First-principles data

We ran r2SCAN on Mn$_2$LiGe (No. 225) and found that its rigidity modulus is 38 GPa and its E-modulus is 95 GPa.